Crystal; Space group; Method; Highest phonon frequency [cm-1]; Highest longitudinal phonon frequency at gamma [cm-1]; Mean phonon frequency [cm-1]; Debye temperature of the mean phonon frequency [K]; Widest phonon gap [cm-1]; Zero point energy [meV/atom]
BaCsPS4; Pnma; r2SCAN+rVV10; 585; 585; 208; 400; 130; 38.7